First-principles data

| Crystal | Symmetry | Theory | ΔHf [eV atom⁻¹] |
|---|---|---|---|
| Ta2WGeSi5 | C2 | PET-OMat-S (machine-learned potential) | -0.34 |